Computed values

Calculations on Y6MgZn5 (Immm, No. 71) with r2SCAN yield an electrons per atom (filled shells, Y 4d) of 2.5, a band centre from the Fermi level (filled shells, Y 4d) of -1.60 eV, an electrons per atom (filled shells, Zn 3d) of 9.9 and a band centre from the Fermi level (filled shells, Zn 3d) of -7.12 eV.
With r2SCAN, we obtain for SmRhGe (Pnma) an electrons per atom (filled shells, Sm 5d) of 2.2, a band centre from the Fermi level (filled shells, Sm 5d) of -2.45 eV, an electrons per atom (filled shells, Rh 4d) of 8.3, a band centre from the Fermi level (filled shells, Rh 4d) of -2.63 eV, an electrons per atom (filled shells, Ge 4s) of 1.3 and a band centre from the Fermi level (filled shells, Ge 4s) of -9.09 eV.
Calculations on Nb4CrRu3 (P4/mmm, No. 123) with r2SCAN yield an electrons per atom (filled shells, Nb 4d) of 4.1, a band centre from the Fermi level (filled shells, Nb 4d) of -3.17 eV, an electrons per atom (filled shells, Cr 3d) of 5.2, a band centre from the Fermi level (filled shells, Cr 3d) of -1.81 eV, an electrons per atom (filled shells, Ru 4d) of 7.3 and a band centre from the Fermi level (filled shells, Ru 4d) of -3.44 eV.
With r2SCAN, we obtain for ZrTa (P4/nmm, No. 129) an electrons per atom (filled shells, Zr 4d) of 3.1, a band centre from the Fermi level (filled shells, Zr 4d) of -1.40 eV, an electrons per atom (filled shells, Ta 5d) of 4.0 and a band centre from the Fermi level (filled shells, Ta 5d) of -1.69 eV.
With r2SCAN, we obtain for SrCa2Ag2 (I4/mmm, No. 139) an electrons per atom (filled shells, Ag 4d) of 9.9 and a band centre from the Fermi level (filled shells, Ag 4d) of -4.99 eV.
With r2SCAN, we obtain for TiFeCoGa (F-43m, No. 216) an electrons per atom (filled shells, Ga 4s) of 1.2, a band centre from the valence band top (filled shells, Ga 4s) of -7.93 eV, an electrons per atom (filled shells, Ga 4p) of 2.7 and a band centre from the valence band top (filled shells, Ga 4p) of -3.85 eV.
With r2SCAN, we obtain for Mg2Zn2In3 (Cmmm, No. 65) an electrons per atom (filled shells, Zn 3d) of 10, a band centre from the Fermi level (filled shells, Zn 3d) of -7.84 eV, an electrons per atom (filled shells, In 5s) of 1.3, a band centre from the Fermi level (filled shells, In 5s) of -5.18 eV, an electrons per atom (filled shells, In 5p) of 2.3 and a band centre from the Fermi level (filled shells, In 5p) of -3.48 eV.
With r2SCAN, we obtain for Cs3Ga3V4O16 (P-1, No. 2) an electrons per atom (filled shells, Cs 5p) of 5.9, a band centre from the valence band top (filled shells, Cs 5p) of -6.05 eV, an electrons per atom (filled shells, Ga 4s) of 0.5, a band centre from the valence band top (filled shells, Ga 4s) of -5.49 eV, an electrons per atom (filled shells, Ga 4p) of 0.7 and a band centre from the valence band top (filled shells, Ga 4p) of -3.61 eV.
With r2SCAN, we obtain for UCoGa (P-62m) an electrons per atom (filled shells, Ga 4s) of 1.0, a band centre from the Fermi level (filled shells, Ga 4s) of -6.67 eV, an electrons per atom (filled shells, Ga 4p) of 2.0 and a band centre from the Fermi level (filled shells, Ga 4p) of -2.80 eV.
With r2SCAN, we obtain for Mg8Pt (I4/mmm, No. 139) an electrons per atom (filled shells, Pt 5d) of 9.5 and a band centre from the Fermi level (filled shells, Pt 5d) of -3.29 eV.
With r2SCAN, we obtain for La4PdGa3 (Pmm2) an electrons per atom (filled shells, Ga 4s) of 1.1, a band centre from the Fermi level (filled shells, Ga 4s) of -5.96 eV, an electrons per atom (filled shells, Ga 4p) of 2.2 and a band centre from the Fermi level (filled shells, Ga 4p) of -1.49 eV.
Calculations on MgSn3 (Pm-3m) with r2SCAN yield an electrons per atom (filled shells, Sn 5s) of 1.7, a band centre from the Fermi level (filled shells, Sn 5s) of -6.70 eV, an electrons per atom (filled shells, Sn 5p) of 2.6 and a band centre from the Fermi level (filled shells, Sn 5p) of -3.32 eV.
With r2SCAN+rVV10, we obtain for Rb3AgPu2Se6 (C2/m) an electrons per atom (filled shells, Rb 4p) of 6.0, a band centre from the valence band top (filled shells, Rb 4p) of -10.78 eV, an electrons per atom (filled shells, Ag 4d) of 9.9, a band centre from the valence band top (filled shells, Ag 4d) of -2.78 eV, an electrons per atom (filled shells, Pu 6d) of 2.4 and an electrons per atom (filled shells, Pu 5f) of 5.1.
With r2SCAN+U, we obtain for TlSrUCl6 (P-31c) an electrons per atom (filled shells, Cl 3p) of 5.5 and a band centre from the valence band top (filled shells, Cl 3p) of -4.05 eV.
With r2SCAN, we obtain for ZrGa6Al (Cmmm) an electrons per atom (filled shells, Zr 4d) of 3.3, a band centre from the Fermi level (filled shells, Zr 4d) of -2.31 eV, an electrons per atom (filled shells, Ga 4s) of 1.1, a band centre from the Fermi level (filled shells, Ga 4s) of -5.98 eV, an electrons per atom (filled shells, Ga 4p) of 1.9 and a band centre from the Fermi level (filled shells, Ga 4p) of -4.02 eV.
With r2SCAN, we obtain for La3Zn (P4/mmm, No. 123) an electrons per atom (filled shells, La 5d) of 2.4, a band centre from the Fermi level (filled shells, La 5d) of -1.00 eV, an electrons per atom (filled shells, La 4f) of 0.1, a band centre from the Fermi level (filled shells, La 4f) of -0.67 eV, an electrons per atom (filled shells, Zn 3d) of 9.9 and a band centre from the Fermi level (filled shells, Zn 3d) of -7.13 eV.
Calculations on Mn4AlGe (Pmc21) with r2SCAN yield an electrons per atom (filled shells, Ge 4p) of 3.4 and a band centre from the Fermi level (filled shells, Ge 4p) of -3.95 eV.
With r2SCAN, we obtain for La2Pt4Si3Sb (P-4m2, No. 115) an electrons per atom (filled shells, Si 3p) of 2.8, a band centre from the Fermi level (filled shells, Si 3p) of -3.90 eV, an electrons per atom (filled shells, Sb 5s) of 1.5, a band centre from the Fermi level (filled shells, Sb 5s) of -10.48 eV, an electrons per atom (filled shells, Sb 5p) of 3.2 and a band centre from the Fermi level (filled shells, Sb 5p) of -4.63 eV.
With r2SCAN, we obtain for Ni5Pd3 (P4/mmm, No. 123) an electrons per atom (filled shells, Ni 3d) of 8.8, a band centre from the Fermi level (filled shells, Ni 3d) of -2.22 eV, an electrons per atom (filled shells, Pd 4d) of 9.3 and a band centre from the Fermi level (filled shells, Pd 4d) of -2.86 eV.
Calculations on Cr3C2 (Cmcm, No. 63) with r2SCAN yield an electrons per atom (filled shells, Cr 3d) of 5.0, a band centre from the Fermi level (filled shells, Cr 3d) of -2.94 eV, an electrons per atom (filled shells, C 2p) of 3.3 and a band centre from the Fermi level (filled shells, C 2p) of -5.03 eV.
Calculations on Co2MoGa (P4/mmm) with r2SCAN yield an electrons per atom (filled shells, Co 3d) of 7.8, a band centre from the Fermi level (filled shells, Co 3d) of -2.58 eV, an electrons per atom (filled shells, Mo 4d) of 5.3, a band centre from the Fermi level (filled shells, Mo 4d) of -3.00 eV, an electrons per atom (filled shells, Ga 4s) of 1.1 and a band centre from the Fermi level (filled shells, Ga 4s) of -7.92 eV.
Calculations on K2PuCl6 (C2/m) with r2SCAN+U yield an electrons per atom (filled shells, K 3p) of 6.0, a band centre from the valence band top (filled shells, K 3p) of -11.77 eV, an electrons per atom (filled shells, Pu 6d) of 2.3, an electrons per atom (filled shells, Pu 5f) of 4.8, a band centre from the valence band top (filled shells, Pu 5f) of -1.46 eV and an electrons per atom (filled shells, Cl 3p) of 5.4.
With r2SCAN, we obtain for MgCu5In7 (Imm2, No. 44) an electrons per atom (filled shells, Cu 3d) of 9.8, a band centre from the Fermi level (filled shells, Cu 3d) of -3.42 eV, an electrons per atom (filled shells, In 5s) of 1.2, a band centre from the Fermi level (filled shells, In 5s) of -5.78 eV, an electrons per atom (filled shells, In 5p) of 2.3 and a band centre from the Fermi level (filled shells, In 5p) of -3.75 eV.
Calculations on Ba3Sn4Bi4 (Immm, No. 71) with r2SCAN+rVV10 yield an electrons per atom (filled shells, Bi 6s) of 1.8, a band centre from the Fermi level (filled shells, Bi 6s) of -10.98 eV, an electrons per atom (filled shells, Bi 6p) of 3.7 and a band centre from the Fermi level (filled shells, Bi 6p) of -2.64 eV.
Calculations on BaLaGaO4 (P21/m, No. 11) with r2SCAN yield an electrons per atom (filled shells, Ba 5p) of 5.9, a band centre from the valence band top (filled shells, Ba 5p) of -10.77 eV, an electrons per atom (filled shells, La 5d) of 1.2, a band centre from the valence band top (filled shells, La 5d) of -2.02 eV, an electrons per atom (filled shells, La 4f) of 0.2 and a band centre from the valence band top (filled shells, La 4f) of -1.22 eV.
Calculations on La2NiAuN (P4/mmm, No. 123) with r2SCAN yield an electrons per atom (filled shells, Au 5d) of 9.5, a band centre from the Fermi level (filled shells, Au 5d) of -5.09 eV, an electrons per atom (filled shells, N 2p) of 4.1 and a band centre from the Fermi level (filled shells, N 2p) of -4.10 eV.
Calculations on HfCo4As2 (P42/mnm) with r2SCAN yield an electrons per atom (filled shells, Hf 5d) of 3.3, a band centre from the Fermi level (filled shells, Hf 5d) of -3.16 eV, an electrons per atom (filled shells, Co 3d) of 7.8, a band centre from the Fermi level (filled shells, Co 3d) of -2.37 eV, an electrons per atom (filled shells, As 4s) of 1.5 and a band centre from the Fermi level (filled shells, As 4s) of -12.93 eV.
With r2SCAN+rVV10, we obtain for Ba2SiSe2S2 (P21/m) an electrons per atom (filled shells, Ba 5p) of 6.0, a band centre from the valence band top (filled shells, Ba 5p) of -12.04 eV, an electrons per atom (filled shells, Si 3p) of 2.3, an electrons per atom (filled shells, Se 4p) of 5.0, a band centre from the valence band top (filled shells, Se 4p) of -1.46 eV and an electrons per atom (filled shells, S 3p) of 5.0.
With r2SCAN+rVV10, we obtain for Cs2RbAgCl5 (Cmc21, No. 36) an electrons per atom (filled shells, Cs 5p) of 6.0, a band centre from the Fermi level (filled shells, Cs 5p) of -6.90 eV, an electrons per atom (filled shells, Rb 4p) of 6.0, a band centre from the Fermi level (filled shells, Rb 4p) of -9.57 eV, an electrons per atom (filled shells, Ag 4d) of 9.5 and a band centre from the Fermi level (filled shells, Ag 4d) of -3.32 eV.
Calculations on Sr6PtAu3 (P21/c) with r2SCAN yield an electrons per atom (filled shells, Pt 5d) of 9.6, a band centre from the Fermi level (filled shells, Pt 5d) of -2.96 eV, an electrons per atom (filled shells, Au 5d) of 9.9 and a band centre from the Fermi level (filled shells, Au 5d) of -4.58 eV.
With r2SCAN, we obtain for AgCo2Te4 (Fd-3m, No. 227) an electrons per atom (filled shells, Te 5p) of 4.3 and a band centre from the Fermi level (filled shells, Te 5p) of -3.42 eV.
Calculations on Mn2VSi (Fm-3m) with r2SCAN yield an electrons per atom (filled shells, Mn 3d) of 6.1, a band centre from the Fermi level (filled shells, Mn 3d) of -2.13 eV, an electrons per atom (filled shells, V 3d) of 3.9, a band centre from the Fermi level (filled shells, V 3d) of -2.68 eV, an electrons per atom (filled shells, Si 3p) of 3.1 and a band centre from the Fermi level (filled shells, Si 3p) of -4.65 eV.